First-principles data

We ran DD-PBE0 on HSE06 geometries on Tc at the Si position in quartz (SiO2) (P3221, trigonal) (charge -1, spin 2, about C2 symmetry) and found that its N↑ − N↓ summed over all O atoms is 0.62 electrons, its N↑ − N↓ summed over all Si atoms is 0.04 electrons and its N↑ − N↓ summed over all Tc atoms is 3.34 electrons.